zinc-blende indium(III) phosphide, $\mathrm{H_{i}}$–$\mathrm{Si_{In}}$ center, charge +1, spin 1/2, about C3v symmetry, nucleus: In with 4 P at 2.55 to 2.56 Å, 6.23 Å from the atom with the most spin, mean of 3 alike by DFT-HSE06 (remark: this charge is never the stable one; the isotropic part lacks core polarization) => principal ¹¹⁵In hyperfine value (smallest in size) 25.8 MHz, principal ¹¹⁵In hyperfine value (middle in size) 25.9 MHz, principal ¹¹⁵In hyperfine value (largest in size) 31.8 MHz
rutile stannic oxide, $\mathrm{H_{i}}$–$\mathrm{In_{Sn}}$ center, charge +1, spin 1/2, about C1 symmetry, nucleus: In with 6 O at 2.06 to 2.31 Å, part of the defect, 2.3 Å from the atom with the most spin by DFT-HSE06 (remark: the isotropic part lacks core polarization) => principal ¹¹⁵In hyperfine value (smallest in size) -44.4 MHz, principal ¹¹⁵In hyperfine value (middle in size) -46.3 MHz, principal ¹¹⁵In hyperfine value (largest in size) -50.6 MHz
bixbyite indium sesquioxide, $\mathrm{Zn_{In}}$–$\mathrm{Al_{In}}$ center, charge 0, spin 1/2, on the In site with 6 O at a mean 2.18 Å and the In site with 6 O at a mean 2.19 Å, about C1 symmetry, nucleus: In with 6 O at 2.12 to 2.24 Å, 2.24 Å from the atom with the most spin by DFT-HSE06 (remark: a lower, rearranged state exists; the isotropic part lacks core polarization) => principal ¹¹⁵In hyperfine value (smallest in size) -93.1 MHz, principal ¹¹⁵In hyperfine value (middle in size) -94.1 MHz, principal ¹¹⁵In hyperfine value (largest in size) -101 MHz
wurtzite gallium(III) nitride, $\mathrm{In_{Ga}}$–$\mathrm{Fe_{Ga}}$ center, charge +1, spin 2, about Cs symmetry, nucleus: In with 4 N at 2.09 to 2.16 Å, part of the defect, 3.2 Å from the atom with the most spin by DFT-HSE06 (remark: the isotropic part lacks core polarization) => principal ¹¹⁵In hyperfine value (smallest in size) 32.3 MHz, principal ¹¹⁵In hyperfine value (middle in size) 33.2 MHz, principal ¹¹⁵In hyperfine value (largest in size) 34.0 MHz